- tetragonal WIrO4(100) surface in P-421m, no. 113, 9.2 Å thick layer: DFT (PBEsol) ionization potential 5.35 eV
- ordered PbGe3S1.5Se2.5, 2D slab: DFT-LDA ionization potential 4.73 eV
- rhombohedral lutetium oxyfluoride(0001) surface in R-3m, no. 166, 12.4 Å thick layer: LAK ionization potential 6.86 eV
- sinoite (disilicon dinitride oxide), (110) face, 14.1 Å thick layer: DFT (PBE) ionization potential 6.85 eV
- trigonal Cd2ZnTe3(11-20) surface in P3m1, no. 156, 4.6 Å thick layer: HSE06@PBE ionization potential 5.90 eV
- rhombohedral PbCdTe2 in R3m, no. 160, 2D slab, number of layers: 3: PBE+D3 (remark: doubtful) ionization potential 5.41 eV
- orthorhombic ordered Si0.5Ge0.5O2(100) surface in Cmmm, no. 65, 12.3 Å thick layer: PBE0@PBE ionization potential 9.86 eV
- rhombohedral ordered Ba0.5Ca0.5F2(11-20) surface in R-3m, no. 166, 6.2 Å thick layer: revPBE ionization potential 5.73 eV
- tetragonal Ba2SnPbO6(100) surface in I4/m, no. 87, 5.9 Å thick layer: PBE0@PBE ionization potential 6.89 eV
- trigonal WSeTe in P-3m1, no. 164, 2D slab, number of layers: 2: DFT-LDA ionization potential 4.32 eV
- orthorhombic SiCO4(110) surface in C2221, no. 20, 4.4 Å thick layer: DFT (PBE) ionization potential 8.50 eV
- BaCO3 in C2/m, (100) surface, 13.5 Å film: DFT (PBE) ionization potential 5.29 eV
- cubic calcium hydride(110) surface in Fm-3m, no. 225, 22.8 Å thick layer: HSE06 hybrid DFT ionization potential 3.13 eV
- ordered Si0.25Ge0.75C, 2D slab: revTPSS ionization potential 4.92 eV
- gallium telluride, 2D slab: DFT (PBE) ionization potential 5.08 eV
- rhombohedral ordered Sc0.5Ga0.5N(10-10) surface in R-3m, no. 166, 4.5 Å thick layer: DFT (PBEsol) ionization potential 3.05 eV